According to HSE, Lu2TiO5 (space group Cmcm) has a volume of 13.9 Å³/atom.

At the r²SCAN level, the (101) face of Ca2HgZnS4 (space group I-42m, no. 121) (remark: may be polar) shows an E_surf of 0.82 J/m2.

According to r²SCAN+rVV10, Ti2ON2 (space group Cmc21, no. 36) has an E_f of -2.04 eV per atom.

At the HSE level, Ca4ZrTi3Ge4O20 (space group P-1, no. 2) shows a calculated Eg of 4.64 eV.

At the r²SCAN level, Y8MnSc23O48 (space group P1, no. 1) shows a calculated Eg of 1.54 eV.

According to r²SCAN, Mg18Zn8MnO27 (space group R-3m, no. 166) has a bulk modulus K of 174 GPa.

At the r²SCAN level, Pd3Te (space group I-4, no. 82) shows an E_f of -0.24 eV per atom.

At the r²SCAN level, the (11-21) face of Sc2Fe3Al (space group P63/mmc, no. 194) shows an E_surf of 1.98 J/m2.